First-principles data

[r²SCAN+D3(BJ)] ZrS2Br2 in C2/m, No. 12, +2% (001) biaxial strain (remark: without LO-TO splitting): highest zone-center phonon = 555 cm-1
[MACE-MPA-0 (machine-learned potential)] LaPtZn2 in R3m, No. 160 (remark: without LO-TO splitting): highest zone-center phonon = 192 cm-1
[optB88-vdW] Cu3Au-type Pt3In, +2.25% axial strain along [111] at fixed cross-section (remark: without LO-TO splitting): highest zone-center phonon = 167 cm-1
[PET-OMat-S (machine-learned potential)] Ba2CrSbO6 in Fm-3m, No. 225, +1.5% (111) biaxial strain (remark: without LO-TO splitting): highest zone-center phonon = 689 cm-1
[HSE06] Y2In2AlN5 in R-3m (remark: without LO-TO splitting): highest zone-center phonon = 660 cm-1
[HSE06] Ti3W2 in R-3m, No. 166 (remark: without LO-TO splitting): highest zone-center phonon = 256 cm-1
[r2SCAN] Ga4NPAs2 in I-4 (remark: without LO-TO splitting): highest zone-center phonon = 535 cm-1
[r2SCAN] AgInGa4S4Se4 in P-42m, No. 111 (remark: without LO-TO splitting): highest zone-center phonon = 349 cm-1
[PBEsol] K2LaRuO6 in Fm-3m, No. 225 (remark: without LO-TO splitting): highest zone-center phonon = 792 cm-1
[PBEsol] Pt2B in P63/mmc (remark: without LO-TO splitting): highest zone-center phonon = 548 cm-1
[PBEsol] Ir2NiGa in P4/mmm (remark: without LO-TO splitting): highest zone-center phonon = 254 cm-1
[SG4] MgGeN2 (magnesium germanium nitride) in I-42d, No. 122 (remark: without LO-TO splitting): highest zone-center phonon = 740 cm-1